{"formula": "α2-ZnAu3", "case": "structure relaxed with r2SCAN, axes chosen so that a > b > c", "xc": "PBEsol + Boltzmann transport with a constant relaxation time", "remark": "the same calculation in r2SCAN missed its lab check on Hall coefficients for a constant mean free path", "low-field Hall coefficient R0 for H ∥ a at T = 295 K [×10⁻¹⁰ m³/C]": 0.828, "ordinary Hall effect (OHE) coefficient in a weak b-axis magnetic field at 295 K (negative for electrons) [×10⁻¹⁰ m³/C]": 5.32, "ordinary weak-field Hall coefficient at 295 K with the field along the c axis (negative for electron-like carriers) [×10⁻¹⁰ m³/C]": 4.32, "directional mean of the ordinary Hall coefficient for ωcτ ≪ 1 at 295 K (RH < 0 for electrons) [×10⁻¹⁰ m³/C]": 3.49}
{"formula": "Fe3C-type Pd3Si", "case": "structure optimized with r2SCAN, axes chosen so that b > a > c", "xc": "LAK", "resistivity–mean free path product for transport along a, constant-λ approximation [×10⁻¹⁶ Ω m²]": 31.5, "b-axis ρ₀λ figure of merit in the constant-mean-free-path approximation [×10⁻¹⁶ Ω m²]": 27.4, "product of bulk resistivity and electron mean free path for current along c, with constant mean free path [×10⁻¹⁶ Ω m²]": 34.4, "resistivity scaling figure of merit ρλ (constant-λ approximation, from orientation-averaged σ) [×10⁻¹⁶ Ω m²]": 30.8}